First-principles data

| compound | symmetry | case | method | remark | result |
|---|---|---|---|---|---|
| acid hydrolysis of the Si–N bond in the SiCN cluster model Si(NH2)3-NHCH3 by aqueous H3O⁺ | - | associative pathway, 3 additional explicit waters, etchant concentration 1 mol/L | ωB97M-V/SMD//B3LYP-D4 | this method missed its lab check | electronic energy of the reactant complex relative to the separated reactants -106.1 kJ/mol; electronic energy of the first transition state relative to the separated reactants (Si-O forms) -93.9 kJ/mol; electronic energy of the first intermediate relative to the separated reactants (adduct) -111.7 kJ/mol; electronic energy of the second transition state relative to the separated reactants (3 H transfers) -93.9 kJ/mol; electronic energy of the second intermediate relative to the separated reactants (adduct) -185.6 kJ/mol; electronic energy of the third transition state relative to the separated reactants (Si-N breaks) -130.4 kJ/mol |
| 3C-SiC (space group F-43m) doped with 1.8×10²¹ cm⁻³ In occupying 3.7% of the C sites | - | periodically repeated neutral dopants, lattice constants fixed at the undoped r2SCAN values, no SOC | HSE06 on r2SCAN geometries | not checked against measurements | calculated mean energy of the lowest minority-spin In p level in the gap (above the valence band edge) 1.11 eV; calculated bottom of the lowest minority-spin In p level in the gap (above the valence band edge) 1.08 eV; calculated top of the lowest minority-spin In p level in the gap (above the valence band edge) 1.14 eV; filling of the lowest minority-spin In p level in the gap 100 %; share on In of the lowest minority-spin In p level in the gap 37 % |
| molybdenum | Im-3m | freestanding 4.01-nm-thick (110)-oriented thin film, 18 ML thick | PBEsol + non-self-consistent spin-orbit coupling on rescaled r2SCAN geometries | - | density of states at the Fermi level 0.642 states/(eV atom) |
| freestanding (001)-oriented ZrO2 thin film 6 cation layers thick, cut from the ferroelectric orthorhombic Pca2_1 phase | - | polar axis c, 1×2 cell, with 2 × (OH⁻ added on the positive face and H⁺ added on the negative face), doped with 1 Ge for Zr per 53 Å² cell, dopants in the middle layers | LDA on r2SCAN+rVV10 geometries | not checked against measurements; sensitive to the arrangement of H; its sign can depend on which middle layer the dopants took | change on doping in the vacuum-level step (polarization's positive face minus polarization's negative face) 0.79 eV |
| aluminum nitride | - | Co(Al) | HSE06 hybrid DFT | this method missed its lab check on levels | zero phonon line (electron capture at charge 0) 3.51 eV; relaxation energy (electron capture at charge 0) 0.65 eV; mean phonon energy (electron capture at charge 0) 90 meV; lower bound on the Huang Rhys factor (electron capture at charge 0) 7.2; classical barrier to nonradiative capture (electron capture at charge 0) 3.13 eV; emission peak if radiative (electron capture at charge 0) 2.85 eV |
| reaction Ru(cod)* → Ru* + cod* on Ru(0001) | - | cod: 1,5-cyclooctadiene | rev-vdW-DF2 | this method missed its lab check; DFT didn't follow the whole path | activation barrier from the adsorbed reactant 1.40 eV |
| alpha-Al2O3 | R-3c | vacancy of O next to interstitial H, charge +1, atom: O with 4 Al at 1.87 to 1.96 Å, 2.5 Å from the defect | PBEsol ΔSCF on r2SCAN geometries | such values missed their lab check; the H fills the vacancy | core-level O 1s binding-energy shift (relative to the perfect crystal) 0.57 eV |
| subsurface interstitial B under the Ni/Si-terminated NiSi(111) surface | - | axes b < a < c, 1.3 B atoms/nm², most stable site 2.15 to 4.3 Å deep | rev-vdW-DF2 | - | vibrational frequency of B in the fixed host (lowest of three modes) 359 cm⁻¹; vibrational frequency of B in the fixed host (middle of three modes) 470 cm⁻¹; vibrational frequency of B in the fixed host (highest of three modes) 513 cm⁻¹ |